DFT results

At the SevenNet-0 (machine-learned potential) level, Zr4H3F [I-42m, no. 121] (remark: doubtful: the cell and its end members may not have kept one structure) shows a mixing energy relative to ZrH and ZrF in the P42/mmc structure of 30.44 meV/atom.
At the r²SCAN level, Zr2HF [P-4m2, no. 115] (remark: doubtful: the cell and its end members may not have kept one structure) shows a mixing energy relative to ZrH and ZrF in the P42/mmc structure of -44.72 meV/atom.